{"formula": "distorted form of the adsorbate-free c-TaN(100) surface", "case": "C atom (bonded to 2 H, C and S) of intact adsorbed BuSH, 0.65 nm⁻² coverage", "xc": "r2SCAN on r2SCAN+rVV10 geometries", "remark": "the thin slab distorts; the surface is metastable, as it has a lower form", "Bader charge on C in the ground state [e]": -0.06, "Bader charge on C in the core-hole state, including the charge of the hole [e]": -1.05, "adsorbate's uptake of Bader electrons in response to core ionisation (overstates the charge transfer)": 0.76}
{"formula": "gaseous InMeCl", "case": "name: chloro(methyl)indium", "xc": "binary-encounter-Bethe (BEB) theory on G0W0 levels//ωB97X-D3(BJ)", "remark": "not checked against measurements", "electron-impact total ionization cross section (TICS) at 70 eV [Å²]": 11.5, "electron-impact total ionization cross section (TICS) at 100 eV [Å²]": 11.1, "electron-impact total ionization cross section (TICS) at 200 eV [Å²]": 8.77, "electron-impact total ionization cross section (TICS) at 500 eV [Å²]": 5.22, "electron-impact total ionization cross section (TICS) at 1000 eV [Å²]": 3.20}
{"formula": "a bilayer of PtSSe (Se-Pt-S from the bottom) on GaS in AbbA CbA stacking", "case": "sites lettered from the bottom, anions in capitals, strained to a common lattice", "xc": "rev-vdW-DF2", "remark": "not checked against measurements", "Δφ (electrostatic potential in vacuum, above minus below) [mV]": -848.9, "ω_shear (rigid layers) [1/cm]": 15.7, "rigid-layer breathing mode frequency [1/cm]": 25.1}
{"formula": "amorphous InGaO_x (In/Ga = 1/5)", "case": "Ga atom (bonded to 5 O; 3.62 Å from the defect) at an O vacancy holding one H (charge -1; as H on metal; the missing O was bonded to 1 In and 2 Ga; nearest metals Ga at 1.3 Å, Ga at 2.0 Å, In at 2.2 Å, Ga at 3.5 Å and Ga at 3.6 Å)", "xc": "r2SCAN", "remark": "not checked against measurements; a learned potential made the glass; metals trap two of the electrons, and in HSE06 such forms are almost never as stable as charge +1; without the cell's charged background, about 0.2 eV higher per unit of positive charge; with the core hole its sign may differ", "initial-state Ga 1s core-level binding energy shift relative to the Ga average in the defect-free film [eV]": -0.17, "initial-state ΔBE(Ga 1s) vs. the same atom without the defect [eV]": -0.14}
{"formula": "amorphous GaZnO_x (Ga/Zn = 2/1)", "case": "O atom (bonded to 2 Ga and 1 Zn; 3.08 Å from the defect) at an O vacancy (charge +2; the missing O was bonded to 3 Ga; nearest metals Ga at 2.0 Å, Ga at 2.5 Å, Ga at 3.1 Å, Ga at 3.5 Å and Ga at 3.5 Å)", "xc": "LAK on r2SCAN geometries", "remark": "such values missed their lab check; a learned potential made the glass", "¹⁷O C_Q [MHz]": 5.58}
{"formula": "NiSi(010) slab with one Ir atom substituted at the Ni site 5.0 Å below its Ni/Si-terminated surface", "case": "axes chosen so that b < a < c", "xc": "r2SCAN+rVV10 on rescaled rev-vdW-DF2 geometries", "remark": "the same calculation in rev-vdW-DF2 missed its lab check on pure metals", "Ir_Ni defect formation energy (μ_Ir from solid Ir, μ_Ni from ferromagnetic bulk Ni) [eV]": -0.43}
{"formula": "rutile MgF2", "sg": "P4_2/mnm", "case": "Mn atom occupying a Mg lattice site (MnMg)", "xc": "r2SCAN", "Mn–F nearest-neighbour bond length for charge 0 [Å]": 2.07, "displacement of Mn from the lattice site in charge state 0 [Å]": 0.00}
{"formula": "a-In–Ga–Zn–O with cation ratio In:Ga:Zn = 3:1:1", "case": "O atom (bonded to 3 In and 1 Ga at 1.98 to 2.27 Å), pristine, quenched model 7", "xc": "HSE06 on r2SCAN geometries", "remark": "such values missed their lab check; a learned potential made the glass", "¹⁷O C_Q [MHz]": 2.88}
{"formula": "Ni-for-W substitution in amorphous Ni55W45", "case": "mean across local environments, one per site", "xc": "r2SCAN", "remark": "not checked against measurements; a learned potential made the glass; only 1 site gave a value", "ΔE_sub, reference: bulk Ni, bulk W [eV]": 0.36}
{"formula": "Ca-Zr co-doped h-BN-like AlN (16.7% Ca, 16.7% Zr of cation sites), constrained to be planar", "case": "epitaxially strained to the (0001) plane of the wurtzite phase at +3% biaxial strain, single Al32Ca8Zr8N48 SQS", "xc": "PBEsol", "remark": "not checked against measurements", "lattice parameter a [Å]": 3.409, "c lattice parameter [Å]": 4.493}
{"formula": "otherwise H-covered Ge(001)-2×1", "case": "reaction BCl2* + H* → BCl* + HCl(g) (elimination from an adsorbed fragment; the group's Cl leaves with the other site's H, and its B atom bonds to that site) at neighbouring atoms of two dimers in one row (Ge-BCl2 and Ge-H), 2.56 nm² cell", "xc": "rev-vdW-DF2//r2SCAN+rVV10", "remark": "not checked against measurements; a higher saddle may lie on the way", "activation energy barrier (E_a) [eV]": 2.33, "reverse reaction barrier relative to the adsorbed product state [eV]": 0.54}
{"formula": "amorphous InZnO_x (In/Zn = 1/3)", "case": "H on metal at an O vacancy holding two H (charge +2)", "xc": "LAK on r2SCAN geometries", "remark": "such values missed their lab check, which had only other elements; a learned potential made the glass", "²H quadrupole coupling e²qQ/h (C_Q), average magnitude over 7 sites [MHz]": 0.049, "magnitude of the ²H NQCC C_Q, lowest of 7 sites [MHz]": 0.038, "upper end of the range of ²H C_Q magnitudes at 7 sites [MHz]": 0.070, "standard deviation (1σ) of the magnitude of the ²H quadrupolar coupling constant C_Q over 7 sites [MHz]": 0.011}